At the DFT-r2SCAN level, a Ga atom (bonded to 4 O; 3.21 Å from the defect) at interstitial H (charge +1; as a hydroxyl; nearest metals Zn at 2.3 Å, Zn at 2.3 Å, Zn at 2.5 Å, In at 2.6 Å and Ga at 2.9 Å) in amorphous InGaZnO4 (remark: not checked against measurements; a learned potential made the glass; without the cell's charged background, about 0.2 eV higher per unit of positive charge; with the core hole its sign may differ) shows an initial-state chemical shift of the Ga 1s binding energy from its mean in the defect-free film of 0.09 eV and a defect-induced initial-state shift in the Ga 1s binding energy of the same atom of 0.10 eV. At the DFT-r2SCAN level, a Ga atom (bonded to 4 O; to 5 O without the defect; 1.97 Å from the defect) at an O vacancy (charge +2; the missing O was bonded to 3 Ga; nearest metals Ga at 1.7 Å, Ga at 2.0 Å, Ga at 2.0 Å, Ga at 3.0 Å and Ga at 3.5 Å) in amorphous form of Ga$_{2}$O$_{3}$ (remark: not checked against measurements; a learned potential made the glass; includes a lasting rearrangement of the glass; without the cell's charged background, about 0.2 eV higher per unit of positive charge; with the core hole its sign may differ) shows an initial-state chemical shift of the Ga 1s binding energy from its mean in the defect-free film of 0.34 eV and a defect-induced initial-state shift in the Ga 1s binding energy of the same atom of 0.26 eV.